Calculated properties

compound, space group, case, method, remark, result
orthorhombic B₆Nb₅, Cmmm, -0.8% biaxial strain in the (100) plane, DFT-r2SCAN, -, lattice constant a 3.168 Å; lattice constant b 22.61 Å; lattice constant c 3.277 Å; density 7.489 g/cm³; mean distance to the nearest neighbour 2.093 Å; shortest distance from B to its first shell of neighbours 1.791 Å
3R-NbS₂, -, -, MS2, -, reflectance at 589 nm 25.58 %; refractive index at 589 nm 3.020; extinction coefficient at 589 nm 0.271; refractive index at 193 nm 1.972; extinction coefficient at 193 nm 2.133
CuCo, Pmma, -, DFT-HSE06, doubtful, lowest optical phonon at the zone centre (negative if imaginary) -383.8 cm⁻¹
Cd₄Se₃Te, -, two-dimensional crystal, DFT-PBEsol, -, formation energy -0.30 eV per atom